Calculated properties

Crystal	Space group	Case	Functional	RPA-corrected palladium vacancy formation energy [eV]
NbPd<sub>2</sub>	No. 71	neutral vacant Pd site	r2SCAN with the RPA's correction	2.71
Pd<sub>2</sub>CuGa	No. 139	neutral vacant Pd site	r2SCAN with the RPA's correction	1.73
TaPd<sub>2</sub>Cu	No. 139	neutral vacant Pd site	r2SCAN with the RPA's correction	2.84
CsCl-type CaPd	No. 221	neutral vacant Pd site	r2SCAN with the RPA's correction	1.25